Computed values

TiV3C (space group Pnma); r2SCAN meta-GGA; plasma frequency: 2.79 eV; rms Fermi velocity: 2.31 ×10⁵ m/s; resistivity times mean free path: 15.9 ×10⁻¹⁶ Ω m²; lowest plasma frequency: 1.51 eV; highest plasma frequency: 3.75 eV; resistivity times mean free path along best axis: 9.38 ×10⁻¹⁶ Ω m²